Formula & Symmetry & Method & Result \\
\hline
Mg3Sn2ZnO6 & P4mm & rev-vdW-DF2 & cell volume per atom 16.4 Å³ per atom \\
Cd6SSe4Te & P3m1 & MACE-MPA-0 (machine-learned potential) & elastic modulus C44 11.70 GPa; ν_VRH 0.347; aggregate compressional wave velocity V_P 3.320 km s⁻¹; aggregate shear-wave velocity V_S 1.608 km s⁻¹; Debye characteristic temperature from elastic data 171.9 K \\